Simulation summary

formula & system & functional & remark & result \\
\hline
amorphous Ga-Zn oxide (Ga:Zn = 5:1) & O atom (bonded to 3 Ga; 3.97 Å from the defect) at interstitial H (charge +1; as a hydroxyl; nearest metals Ga at 2.4 Å, Ga at 2.5 Å, Ga at 2.7 Å, Ga at 3.1 Å and Ga at 3.4 Å) & r2SCAN & not checked against measurements; a learned potential made the glass; includes a lasting rearrangement of the glass; without the cell's charged background, about 0.2 eV higher per unit of positive charge; with the core hole its sign may differ & initial-state O 1s binding-energy shift (relative to its element's mean in the defect-free film) 0.02 eV; initial-state O 1s binding-energy shift (relative to the same atom without the defect) 0.02 eV \\
amorphous oxide of In and Ga in the atomic ratio 1:5 & O atom (bonded to 3 Ga; 3.58 Å from the defect) at an O vacancy holding one H (charge +1; as H on metal; the missing O was bonded to 3 Ga; nearest metals Ga at 1.9 Å, Ga at 2.2 Å, Ga at 2.5 Å, Ga at 3.4 Å and Ga at 3.4 Å) & r2SCAN & not checked against measurements; a learned potential made the glass; includes a lasting rearrangement of the glass; without the cell's charged background, about 0.2 eV higher per unit of positive charge; with the core hole its sign may differ & initial-state O 1s binding-energy shift (relative to its element's mean in the defect-free film) 0.11 eV; initial-state O 1s binding-energy shift (relative to the same atom without the defect) 0.30 eV \\
amorphous InGaZnO_x (In/Ga/Zn molar ratio 2/1/3) & O atom (of a hydroxyl; neighbours Ga at 1.98 Å (which has 4 O), Zn at 2.25 Å (5 O), In at 2.29 Å (6 O); H at 0.975 Å; 0.97 Å from the defect) at interstitial H (charge +1; as a hydroxyl; nearest metals Ga at 2.4 Å, Zn at 2.6 Å, Zn at 2.7 Å, In at 2.7 Å and Ga at 3.0 Å) & r2SCAN & not checked against measurements; a learned potential made the glass; without the cell's charged background, about 0.2 eV higher per unit of positive charge; with the core hole its sign may differ & initial-state O 1s binding-energy shift (relative to its element's mean in the defect-free film) 1.10 eV; initial-state O 1s binding-energy shift (relative to the same atom without the defect) 1.20 eV \\
amorphous In-Ga-Zn oxide (In:Ga:Zn = 2:3:1) & O atom (bonded to 1 In and 2 Ga; 3.70 Å from the defect) at interstitial H (charge +1; as a hydroxyl; nearest metals Ga at 2.4 Å, Ga at 2.6 Å, In at 2.7 Å, Ga at 2.8 Å and Ga at 3.0 Å) & r2SCAN & not checked against measurements; a learned potential made the glass; without the cell's charged background, about 0.2 eV higher per unit of positive charge; with the core hole its sign may differ & initial-state O 1s binding-energy shift (relative to its element's mean in the defect-free film) -0.36 eV; initial-state O 1s binding-energy shift (relative to the same atom without the defect) 0.02 eV \\
amorphous oxide of In and Zn in the atomic ratio 2:1 & O atom (bonded to 1 In and 3 Zn; 1.97 Å from the defect) at interstitial H (charge +1; as a hydroxyl; nearest metals Zn at 2.4 Å, In at 2.5 Å, In at 2.6 Å, In at 2.7 Å and Zn at 2.8 Å) & r2SCAN & not checked against measurements; a learned potential made the glass; without the cell's charged background, about 0.2 eV higher per unit of positive charge; with the core hole its sign may differ & initial-state O 1s binding-energy shift (relative to its element's mean in the defect-free film) 0.13 eV; initial-state O 1s binding-energy shift (relative to the same atom without the defect) 0.12 eV \\
amorphous oxide of In and Zn in the atomic ratio 1:5 & O atom (bonded to 1 In and 2 Zn; to 1 In and 3 Zn without the defect; 2.99 Å from the defect) at interstitial H (charge -1; as H on metal; nearest metals Zn at 1.6 Å, Zn at 1.6 Å, Zn at 2.6 Å, Zn at 2.7 Å and Zn at 2.9 Å) & r2SCAN & not checked against measurements; a learned potential made the glass; the structure isn't a minimum in HSE06; usually not the lowest form at this charge; includes a lasting rearrangement of the glass; without the cell's charged background, about 0.2 eV higher per unit of positive charge; with the core hole its sign may differ & initial-state O 1s binding-energy shift (relative to its element's mean in the defect-free film) -0.41 eV; initial-state O 1s binding-energy shift (relative to the same atom without the defect) -0.14 eV \\
amorphous oxide of In and Ga in the atomic ratio 1:2 & O atom (bonded to 3 In and 1 Ga; 3.09 Å from the defect) at an O vacancy with two H 3.5 and 4.1 Å away (charge 0; as two H on metals; the missing O was bonded to 1 In and 2 Ga; the metals nearest to the vacant site are Ga at 2.0 Å, In at 2.0 Å, Ga at 2.3 Å, In at 3.0 Å and In at 3.5 Å) & r2SCAN & not checked against measurements; a learned potential made the glass; with the core hole its sign may differ & initial-state O 1s binding-energy shift (relative to its element's mean in the defect-free film) 0.20 eV; initial-state O 1s binding-energy shift (relative to the same atom without the defect) -0.02 eV \\
amorphous In-Ga-Zn oxide (In:Ga:Zn = 4:1:1) & O atom (bonded to 3 In and 1 Zn; 2.49 Å from the defect) at an O vacancy with one H 4.2 Å away (charge -1; as H on metal; the missing O was bonded to 1 In and 2 Ga; the metals nearest to the vacant site are Zn at 1.7 Å, In at 1.8 Å, In at 2.3 Å, In at 2.4 Å and Ga at 3.5 Å) & r2SCAN & not checked against measurements; a learned potential made the glass; metals trap two of the electrons, and in HSE06 such forms are almost never as stable as charge +1; without the cell's charged background, about 0.2 eV higher per unit of positive charge; with the core hole its sign may differ & initial-state O 1s binding-energy shift (relative to its element's mean in the defect-free film) 0.36 eV; initial-state O 1s binding-energy shift (relative to the same atom without the defect) 0.26 eV \\
amorphous oxide of Ga and Zn in the atomic ratio 2:1 & O atom (bonded to 2 Ga and 1 Zn; to 2 Ga and 2 Zn without the defect; 2.99 Å from the defect) at an O vacancy holding one H (charge +1; as H on metal; the missing O was bonded to 2 Ga and 2 Zn; nearest metals Ga at 1.7 Å, Ga at 2.2 Å, Zn at 2.5 Å, Zn at 2.5 Å and Zn at 2.9 Å) & r2SCAN & not checked against measurements; a learned potential made the glass; without the cell's charged background, about 0.2 eV higher per unit of positive charge; with the core hole its sign may differ & initial-state O 1s binding-energy shift (relative to its element's mean in the defect-free film) -0.25 eV; initial-state O 1s binding-energy shift (relative to the same atom without the defect) 0.14 eV \\
amorphous In-Ga-Zn oxide (In:Ga:Zn = 3:1:1) & O atom (bonded to 3 In; 2.95 Å from the defect) at an O vacancy (charge 0; the missing O was bonded to 3 In; nearest metals In at 1.7 Å, In at 1.9 Å, In at 2.0 Å, In at 3.6 Å and Zn at 3.7 Å) & r2SCAN & not checked against measurements; a learned potential made the glass; with the core hole its sign may differ & initial-state O 1s binding-energy shift (relative to its element's mean in the defect-free film) 0.05 eV; initial-state O 1s binding-energy shift (relative to the same atom without the defect) -0.02 eV \\
amorphous In-Ga-Zn oxide (In:Ga:Zn = 1:3:6) & O atom (bonded to 1 Ga and 3 Zn; 3.83 Å from the defect) at an O vacancy (charge +2; the missing O was bonded to 1 Ga and 2 Zn; nearest metals Zn at 2.3 Å, Zn at 2.4 Å, Zn at 2.9 Å, Ga at 3.0 Å and Ga at 3.1 Å) & r2SCAN & not checked against measurements; a learned potential made the glass; includes a lasting rearrangement of the glass; without the cell's charged background, about 0.2 eV higher per unit of positive charge; with the core hole its sign may differ & initial-state O 1s binding-energy shift (relative to its element's mean in the defect-free film) 0.05 eV; initial-state O 1s binding-energy shift (relative to the same atom without the defect) 0.03 eV \\
amorphous InGaZnO_x (In/Ga/Zn molar ratio 3/1/2) & O atom (bonded to 2 In, 1 Ga and 1 Zn; to 1 In, 1 Ga and 1 Zn without the defect; 3.81 Å from the defect) at interstitial H (charge +1; as a hydroxyl; nearest metals Ga at 2.3 Å, In at 2.7 Å, In at 2.7 Å, In at 2.9 Å and In at 2.9 Å) & r2SCAN & not checked against measurements; a learned potential made the glass; includes a lasting rearrangement of the glass; without the cell's charged background, about 0.2 eV higher per unit of positive charge; with the core hole its sign may differ & initial-state O 1s binding-energy shift (relative to its element's mean in the defect-free film) 0.17 eV; initial-state O 1s binding-energy shift (relative to the same atom without the defect) 0.46 eV \\
amorphous In-Ga-Zn oxide (In:Ga:Zn = 10:1:1) & O atom (neighbours In at 2.05 Å (which has 5 O), In at 2.09 Å (6 O), In at 2.10 Å (4 O); 2.18 Å from the defect) at an O vacancy (charge +2; the missing O was bonded to 4 In; nearest metals In at 2.2 Å, In at 2.4 Å, In at 2.7 Å, In at 2.8 Å and In at 3.5 Å) & r2SCAN & not checked against measurements; a learned potential made the glass; without the cell's charged background, about 0.2 eV higher per unit of positive charge; with the core hole its sign may differ & initial-state O 1s binding-energy shift (relative to its element's mean in the defect-free film) 0.13 eV; initial-state O 1s binding-energy shift (relative to the same atom without the defect) 0.59 eV \\
amorphous In-Ga-Zn oxide (In:Ga:Zn = 1:4:1) & O atom (bonded to 1 In and 2 Ga; 2.75 Å from the defect) at an O vacancy holding two H (charge 0; as two H on metals; the missing O was bonded to 3 Ga and 1 Zn; nearest metals Ga at 1.7 Å, Ga at 2.0 Å, Ga at 2.4 Å, Zn at 2.7 Å and Ga at 3.5 Å) & r2SCAN & not checked against measurements; a learned potential made the glass; with the core hole its sign may differ & initial-state O 1s binding-energy shift (relative to its element's mean in the defect-free film) -0.18 eV; initial-state O 1s binding-energy shift (relative to the same atom without the defect) -0.02 eV \\
amorphous InGaZnO_x (In/Ga/Zn molar ratio 3/2/1) & O atom (bonded to 3 In and 1 Zn; 3.24 Å from the defect) at interstitial H (charge -1; as a hydroxyl; nearest metals Ga at 2.4 Å, Ga at 2.5 Å, Zn at 2.5 Å, In at 2.7 Å and In at 2.7 Å) & r2SCAN & not checked against measurements; a learned potential made the glass; it may ionize in a larger cell; metals trap two of the electrons, and in HSE06 such forms are almost never as stable as charge +1; without the cell's charged background, about 0.2 eV higher per unit of positive charge; with the core hole its sign may differ & initial-state O 1s binding-energy shift (relative to its element's mean in the defect-free film) 0.03 eV; initial-state O 1s binding-energy shift (relative to the same atom without the defect) -0.05 eV \\
amorphous InGaZnO4 (cooled at 3 K/ps) & O atom (bonded to 1 In, 1 Ga and 1 Zn; 2.80 Å from the defect) at an O vacancy with one H 2.4 Å away (charge -1; as H on metal; the missing O was bonded to 2 Ga and 1 Zn; the metals nearest to the vacant site are Zn at 1.4 Å, Ga at 1.4 Å, Ga at 2.0 Å, Zn at 3.4 Å and Zn at 3.7 Å) & r2SCAN & not checked against measurements; a learned potential made the glass; it may ionize in a larger cell; metals trap two of the electrons, and in HSE06 such forms are almost never as stable as charge +1; without the cell's charged background, about 0.2 eV higher per unit of positive charge; with the core hole its sign may differ & initial-state O 1s binding-energy shift (relative to its element's mean in the defect-free film) -0.29 eV; initial-state O 1s binding-energy shift (relative to the same atom without the defect) -0.23 eV \\
amorphous oxide of In and Ga in the atomic ratio 1:1 & O atom (bonded to 2 In and 1 Ga; to 2 In and 2 Ga without the defect; 1.69 Å from the defect) at an O vacancy (charge +2; the missing O was bonded to 2 In and 1 Ga; nearest metals In at 1.9 Å, In at 2.3 Å, Ga at 2.6 Å, Ga at 3.1 Å and In at 3.2 Å) & r2SCAN & not checked against measurements; a learned potential made the glass; without the cell's charged background, about 0.2 eV higher per unit of positive charge; with the core hole its sign may differ & initial-state O 1s binding-energy shift (relative to its element's mean in the defect-free film) -0.02 eV; initial-state O 1s binding-energy shift (relative to the same atom without the defect) 0.03 eV \\
amorphous oxide of In and Ga in the atomic ratio 2:1 & O atom (bonded to 3 In; 3.47 Å from the defect) at an O vacancy (charge +2; the missing O was bonded to 4 In; nearest metals In at 2.1 Å, In at 2.2 Å, In at 2.4 Å, In at 2.7 Å and In at 3.2 Å) & r2SCAN & not checked against measurements; a learned potential made the glass; without the cell's charged background, about 0.2 eV higher per unit of positive charge; with the core hole its sign may differ & initial-state O 1s binding-energy shift (relative to its element's mean in the defect-free film) -0.62 eV; initial-state O 1s binding-energy shift (relative to the same atom without the defect) 0.07 eV \\
Ga$_2$O$_3$ (amorphous) & O atom (bonded to 3 Ga; 3.42 Å from the defect) at an O vacancy holding two H (charge +2; as one H on metal and a hydroxyl; the missing O was bonded to 3 Ga; nearest metals Ga at 1.9 Å, Ga at 2.3 Å, Ga at 2.5 Å, Ga at 2.7 Å and Ga at 2.9 Å) & r2SCAN & not checked against measurements; a learned potential made the glass; without the cell's charged background, about 0.2 eV higher per unit of positive charge; with the core hole its sign may differ & initial-state O 1s binding-energy shift (relative to its element's mean in the defect-free film) 0.16 eV; initial-state O 1s binding-energy shift (relative to the same atom without the defect) -0.07 eV \\
amorphous In-Ga-Zn oxide (In:Ga:Zn = 1:2:1) & O atom (bonded to 1 In, 2 Ga and 1 Zn; 3.84 Å from the defect) at an O vacancy (charge +2; the missing O was bonded to 1 In and 2 Zn; nearest metals Zn at 2.0 Å, In at 2.0 Å, Zn at 2.1 Å, Ga at 3.5 Å and In at 3.7 Å) & r2SCAN & not checked against measurements; a learned potential made the glass; includes a lasting rearrangement of the glass; without the cell's charged background, about 0.2 eV higher per unit of positive charge; with the core hole its sign may differ & initial-state O 1s binding-energy shift (relative to its element's mean in the defect-free film) 0.49 eV; initial-state O 1s binding-energy shift (relative to the same atom without the defect) 0.28 eV \\
amorphous InGaZnO_x (In/Ga/Zn molar ratio 2/1/2) & O atom (neighbours Zn at 1.97 Å (which has 4 O), In at 2.04 Å (6 O), In at 2.09 Å (5 O)), melt-quench model no. 6, without defects & r2SCAN & not checked against measurements; a learned potential made the glass & initial-state O 1s binding-energy shift (relative to its element's mean in the defect-free film) -0.74 eV \\
In$_2$O$_3$ (amorphous) & O atom (bonded to 4 In; 2.78 Å from the defect) at an O vacancy holding one H (charge +1; as H on metal; the missing O was bonded to 4 In; nearest metals In at 2.2 Å, In at 2.3 Å, In at 2.3 Å, In at 2.6 Å and In at 3.9 Å) & r2SCAN & not checked against measurements; a learned potential made the glass; without the cell's charged background, about 0.2 eV higher per unit of positive charge; with the core hole its sign may differ & initial-state O 1s binding-energy shift (relative to its element's mean in the defect-free film) 0.73 eV; initial-state O 1s binding-energy shift (relative to the same atom without the defect) 0.30 eV \\
amorphous oxide of Ga and Zn in the atomic ratio 1:2 & O atom (bonded to 1 Ga and 3 Zn; 3.49 Å from the defect) at an O vacancy with one H 2.6 Å away (charge -1; as H on metal; the missing O was bonded to 4 Zn; the metals nearest to the vacant site are Zn at 1.5 Å, Zn at 1.6 Å, Zn at 1.8 Å, Zn at 2.1 Å and Zn at 3.5 Å) & r2SCAN & not checked against measurements; a learned potential made the glass; metals trap two of the electrons, and in HSE06 such forms are almost never as stable as charge +1; without the cell's charged background, about 0.2 eV higher per unit of positive charge; with the core hole its sign may differ & initial-state O 1s binding-energy shift (relative to its element's mean in the defect-free film) -0.12 eV; initial-state O 1s binding-energy shift (relative to the same atom without the defect) -0.23 eV \\
amorphous In-Zn oxide (In:Zn = 1:2) & O atom (bonded to 4 Zn; 3.11 Å from the defect) at interstitial H (charge -1; as H on metal; nearest metals Zn at 1.6 Å, In at 2.2 Å, Zn at 2.4 Å, Zn at 3.1 Å and In at 3.3 Å) & r2SCAN & not checked against measurements; a learned potential made the glass; usually not the lowest form at this charge; without the cell's charged background, about 0.2 eV higher per unit of positive charge; with the core hole its sign may differ & initial-state O 1s binding-energy shift (relative to its element's mean in the defect-free film) 0.07 eV; initial-state O 1s binding-energy shift (relative to the same atom without the defect) -0.09 eV \\
amorphous oxide of In and Zn in the atomic ratio 1:1 & O atom (bonded to 4 In and 1 Zn; to 3 In and 1 Zn without the defect; 3.89 Å from the defect) at an O vacancy with one H 2.2 Å away (charge -1; as H on metal; the missing O was bonded to 2 In and 1 Zn; the metals nearest to the vacant site are In at 1.6 Å, In at 1.8 Å, Zn at 2.3 Å, In at 3.2 Å and In at 3.3 Å) & r2SCAN & not checked against measurements; a learned potential made the glass; the structure isn't a minimum in HSE06; it may ionize in a larger cell; metals trap two of the electrons, and in HSE06 such forms are almost never as stable as charge +1; without the cell's charged background, about 0.2 eV higher per unit of positive charge; with the core hole its sign may differ & initial-state O 1s binding-energy shift (relative to its element's mean in the defect-free film) -0.31 eV; initial-state O 1s binding-energy shift (relative to the same atom without the defect) 0.05 eV \\
amorphous oxide of In and Ga in the atomic ratio 3:1 & O atom (bonded to 3 In and 1 Ga; 3.74 Å from the defect) at interstitial H (charge -1; as a hydroxyl; nearest metals In at 2.6 Å, In at 2.6 Å, In at 3.0 Å, In at 3.0 Å and Ga at 3.2 Å) & r2SCAN & not checked against measurements; a learned potential made the glass; it may ionize in a larger cell; metals trap two of the electrons, and in HSE06 such forms are almost never as stable as charge +1; includes a lasting rearrangement of the glass; without the cell's charged background, about 0.2 eV higher per unit of positive charge; with the core hole its sign may differ & initial-state O 1s binding-energy shift (relative to its element's mean in the defect-free film) 0.45 eV; initial-state O 1s binding-energy shift (relative to the same atom without the defect) -0.12 eV \\
amorphous InGaZnO_x (In/Ga/Zn molar ratio 5/1/6) & O atom (bonded to 4 In; 2.88 Å from the defect) at interstitial H (charge +1; as a hydroxyl; nearest metals Ga at 2.6 Å, In at 2.7 Å, In at 2.8 Å, In at 2.9 Å and Zn at 3.3 Å) & r2SCAN & not checked against measurements; a learned potential made the glass; without the cell's charged background, about 0.2 eV higher per unit of positive charge; with the core hole its sign may differ & initial-state O 1s binding-energy shift (relative to its element's mean in the defect-free film) -0.25 eV; initial-state O 1s binding-energy shift (relative to the same atom without the defect) -0.04 eV \\
amorphous oxide of Ga and Zn in the atomic ratio 1:1 & O atom (bonded to 1 Ga and 3 Zn; 2.67 Å from the defect) at an O vacancy with one H 2.2 Å away (charge -1; as H on metal; the missing O was bonded to 2 Ga and 2 Zn; the metals nearest to the vacant site are Ga at 1.4 Å, Ga at 1.6 Å, Zn at 2.1 Å, Zn at 2.6 Å and Zn at 2.7 Å) & r2SCAN & not checked against measurements; a learned potential made the glass; metals trap two of the electrons; without the cell's charged background, about 0.2 eV higher per unit of positive charge; with the core hole its sign may differ & initial-state O 1s binding-energy shift (relative to its element's mean in the defect-free film) 0.14 eV; initial-state O 1s binding-energy shift (relative to the same atom without the defect) -0.06 eV \\